* SrTeS2 (space group #113), temperature: 300: Boltzmann equation in PET-MAD (on a structure that the potential relaxed and DFT didn't) phonon mean free path at 50% cumulative lattice thermal conductivity at 300 K (BTE, machine-learning potential) 5.4 nm
* CdZrV2O8 (space group #82), temperature: 300: Boltzmann equation in PET-OMat (on a structure that the potential relaxed and DFT didn't) phonon mean free path at 50% cumulative lattice thermal conductivity at 300 K (BTE, machine-learning potential) 7.4 nm
* monoclinic ZrO2, temperature: 300: Boltzmann equation in PET-OMAD (on a structure that the potential relaxed and DFT didn't) phonon mean free path at 50% cumulative lattice thermal conductivity at 300 K (BTE, machine-learning potential) 17.4 nm
* AuRhO2 (space group #166), temperature: 300: Boltzmann equation in PET-MAD (on a structure that the potential relaxed and DFT didn't) phonon mean free path at 50% cumulative lattice thermal conductivity at 300 K (BTE, machine-learning potential) 135.3 nm
* BaNiP2 (space group Cmcm), temperature: 300: Boltzmann equation in PET-OMat (on a structure that the potential relaxed and DFT didn't) phonon mean free path at 50% cumulative lattice thermal conductivity at 300 K (BTE, machine-learning potential) 25.3 nm
* CdGaSbS (space group #160), temperature: 300, grain: 50: Boltzmann equation in PET-MAD (on a structure that the potential relaxed and DFT didn't) phonon mean free path at 50% cumulative lattice thermal conductivity at 300 K (BTE, machine-learning potential) 147.1 nm, κl,avg (grain size 50 nm, 300 K, MLIP-BTE) 3.6 W/m·K
* marcasite-type RuSb2, temperature: 300: Boltzmann equation in PET-OMAD (on a structure that the potential relaxed and DFT didn't) phonon mean free path at 50% cumulative lattice thermal conductivity at 300 K (BTE, machine-learning potential) 52.9 nm
* Rb2LuScO4 (space group #10), temperature: 300: Boltzmann equation in PET-MAD (on a structure that the potential relaxed and DFT didn't) phonon mean free path at 50% cumulative lattice thermal conductivity at 300 K (BTE, machine-learning potential) 21.1 nm
* Na3AlP2 (space group #72), temperature: 300: Boltzmann equation in PET-MAD (on a structure that the potential relaxed and DFT didn't) phonon mean free path at 50% cumulative lattice thermal conductivity at 300 K (BTE, machine-learning potential) 3.3 nm
* Na2InO2F (space group #164), temperature: 300: Boltzmann equation in PET-MAD (on a structure that the potential relaxed and DFT didn't) phonon mean free path at 50% cumulative lattice thermal conductivity at 300 K (BTE, machine-learning potential) 16.7 nm
* RbCaSb (space group Pnma), temperature: 300: Boltzmann equation in PET-MAD (on a structure that the potential relaxed and DFT didn't) phonon mean free path at 50% cumulative lattice thermal conductivity at 300 K (BTE, machine-learning potential) 24.5 nm
* SrHgS2 (space group #12), temperature: 300: Boltzmann equation in PET-OMAD (on a structure that the potential relaxed and DFT didn't) phonon mean free path at 50% cumulative lattice thermal conductivity at 300 K (BTE, machine-learning potential) 9.9 nm
* K4P2S6 (space group #12), temperature: 300: Boltzmann equation in PET-OMAD (on a structure that the potential relaxed and DFT didn't) phonon mean free path at 50% cumulative lattice thermal conductivity at 300 K (BTE, machine-learning potential) 6.7 nm
* CaPdF4 (space group #88), temperature: 300: Boltzmann equation in PET-MAD (on a structure that the potential relaxed and DFT didn't) phonon mean free path at 50% cumulative lattice thermal conductivity at 300 K (BTE, machine-learning potential) 5.5 nm
* Pb2RhTaO6 (space group #148), temperature: 300: Boltzmann equation in PET-MAD (on a structure that the potential relaxed and DFT didn't) phonon mean free path at 50% cumulative lattice thermal conductivity at 300 K (BTE, machine-learning potential) 1.5 nm
* LiLaF4 (space group #88), temperature: 300: Boltzmann equation in PET-MAD (on a structure that the potential relaxed and DFT didn't) phonon mean free path at 50% cumulative lattice thermal conductivity at 300 K (BTE, machine-learning potential) 27.7 nm
* NaRhO2 (space group P63/mmc), temperature: 300: Boltzmann equation in PET-MAD (on a structure that the potential relaxed and DFT didn't) phonon mean free path at 50% cumulative lattice thermal conductivity at 300 K (BTE, machine-learning potential) 53.9 nm
* delafossite CuScO2 (space group #166), temperature: 300: Boltzmann equation in PET-MAD (on a structure that the potential relaxed and DFT didn't) phonon mean free path at 50% cumulative lattice thermal conductivity at 300 K (BTE, machine-learning potential) 93.6 nm
* KNa3S4 (space group #187), temperature: 300: Boltzmann equation in PET-MAD (on a structure that the potential relaxed and DFT didn't) phonon mean free path at 50% cumulative lattice thermal conductivity at 300 K (BTE, machine-learning potential) 5.1 nm